Simulation summary

1. Rb2ZrCl4Br2 (space group No. 87), In incorporated on the Zr sublattice, 1 in 4: r2SCAN a 7.369 Å, lattice parameter c 10.38 Å, average of the 6 shortest interatomic distances from the doping site 2.573 Å, ΔV_atom/V_atom -0.693 %